the surface reaction AlBr3_ads → AlBr2_ads + Br_ads on single-crystal Mo(111) was studied in r2SCAN+rVV10//rev-vdW-DF2 (remark: the same calculation in rev-vdW-DF2 missed its lab check), where its activation barrier relative to the adsorbed reactant equals 0.22 eV and its TS energy vs. gas-phase reactant equals -4.41 eV.

Within RPBE//rev-vdW-DF2, *HCOOH → *CHOH + *O on CO*-precovered Rh(111), 9.9 CO* nm⁻² (1.01 nm² cell) (remark: the barrier may be too high, as the path starts above the reactants' lowest state; the reactant is unbound in this method, so this means little) is found to have an activation barrier relative to the adsorbed reactant of 2.38 eV.

Within RPBE//rev-vdW-DF2, the surface reaction CH2CH2OH_ads → CH2CHOH_ads + H_ads on single-crystal Ru(0001) is found to have an activation barrier relative to the adsorbed reactant of 0.58 eV.